Calculated properties

When the (101) surface of φ-AgIn2 (I4/mcm) (13.4 Å film) is calculated with PBE, the surface energy is 0.45 J/m².

When the (11-20) surface of MgZnSe2 (R3m) (8.2 Å film) is calculated with PBEsol, the surface energy is 0.43 J/m².

When the (11-20) surface of InAl2N2P (P3m1) (6.9 Å film) is calculated with AM05 (remark: doubtful: it includes the strain energy of another functional's geometry), the surface energy is 0.87 J/m².

When the ordered Cd0.5Zn0.5O (100) surface (Pmn21, orthorhombic) (8.5 Å thin film) is calculated with PBEsol, the surface energy is 0.84 J/m².

When the (100) surface of AuCuAl4 (I422) (9.2 Å film) is calculated with PET-OMat-S (machine-learned potential), the surface energy is 1.00 J/m².

When the Sn4CuAu3 (100) surface (C2/m, monoclinic) (10.8 Å thin film) is calculated with PBEsol+D3(BJ) (remark: doubtful: it includes the strain energy of another functional's geometry), the surface energy is 1.64 J/m².

When the chalcopyrite CdGeAs2 (110) surface (16.8 Å thin film) is calculated with PET-OMat-S (machine-learned potential), the surface energy is 0.44 J/m².

We ran r2SCAN on the SnCu2Ag (001) surface (Cmcm, orthorhombic) (6.6 Å thin film) and found that its surface energy is 0.94 J/m².

Experimentally, TiO2 (rutile, P42/mnm) has a mean surface energy of 2.2 J/m² (anhydrous surface). We ran WC on the TiO2 (001) surface (Pnma, orthorhombic) (13.6 Å thin film) (remark: doubtful: it includes the strain energy of another functional's geometry) and found that its surface energy is 0.92 J/m².

We ran PBE on the (100) surface of LaNiBN (P4/nmm) (5.6 Å film) and found that its surface energy is 1.53 J/m².

We ran SCAN on the (11-20) surface of K2PtSi2 (P-3m1) (8.6 Å film) (remark: doubtful: it includes the strain energy of another functional's geometry) and found that its surface energy is 0.21 J/m².

In the lab, SiO2 (phase not stated) shows a mean surface energy of 0.3 J/m². When the rutile-type SiO2 (001) surface (8.1 Å thin film) is calculated with r2SCAN+D3(BJ)-ATM, the surface energy is 2.99 J/m².

We ran PBE on the (001) surface of C54 TiGe2 (Fddd) (10.9 Å film) (remark: doubtful: it includes the strain energy of another functional's geometry) and found that its surface energy is 1.46 J/m².

When the (100) surface of D022 VPd3 (I4/mmm) (5.7 Å film) is calculated with CHGNet 0.3.0 (machine-learned potential), the surface energy is 1.11 J/m².

We ran LDA on the ScYN2 (010) surface (C2/m, monoclinic) (8.3 Å thin film) (remark: doubtful: it includes the strain energy of another functional's geometry) and found that its surface energy is 2.80 J/m².

When the ZrB12 (001) surface (Fm-3m, cubic) (11.1 Å thin film) is calculated with LDA (remark: doubtful: it includes the strain energy of another functional's geometry), the surface energy is 4.08 J/m².